DFT results

Calculations on AlPS2Se2 (C2) with PET-OMat-S+D3(BJ) (machine-learned potential) yield a lowest optical phonon at the zone centre (negative if imaginary) of 55.65 cm⁻¹. With PET-OMat-S (machine-learned potential), we obtain for InGa3AsSb3 (R3m) ((0001) in-plane biaxial strain of -3%) a lowest optical phonon at the zone centre (negative if imaginary) of 14.42 cm⁻¹. With PET-OMat-S (machine-learned potential), we obtain for SrCaWMoO8 (I-4) a lowest optical phonon at the zone centre (negative if imaginary) of 77.75 cm⁻¹. With PBEsol, we obtain for Ti3NbGa2N2 (P3m1) a lowest optical phonon at the zone centre (negative if imaginary) of 93.90 cm⁻¹. With LDA, we obtain for Li2CaOS (P4/mmm) a lowest optical phonon at the zone centre (negative if imaginary) of -66.72 cm⁻¹. With r2SCAN, we obtain for FePtNi2 (P4/mmm) a lowest optical phonon at the zone centre (negative if imaginary) of 147.5 cm⁻¹. Calculations on VAs (I41md) with PBEsol yield a lowest optical phonon at the zone centre (negative if imaginary) of 161.8 cm⁻¹. With non-SCC DFTB (tight binding), we obtain for γ-silicon nitride ((111) in-plane biaxial strain of +2%) a lowest optical phonon at the zone centre (negative if imaginary) of -446.8 cm⁻¹.